Calculated properties

wurtzite aluminum nitride, C–vacancy complex (C$_\text{N}$–V$_\text{N}$), charge +1, spin 1/2, about Cs symmetry, nucleus: Al with 4 N at 1.87 to 1.91 Å, 2.98 Å from the atom with the most spin, mean of 2 alike / r2SCAN on HSE06 geometries (remark: the sign means little, as η is near 1) / quadrupole coupling constant C$_{Q}$(²⁷Al) -2.96 MHz
α-Al2O3 (R-3c), C on O's site next to N on O's site, charge 0, spin 1/2, about C1 symmetry, nucleus: Al with 5 O at 1.87 to 2.00 Å and 1 C at 2.04 Å, 2.04 Å from the atom with the most spin / PBEsol on HSE06 geometries / quadrupole coupling constant C$_{Q}$(²⁷Al) -6.71 MHz / Voronoi spin population of the atom 0.028 electrons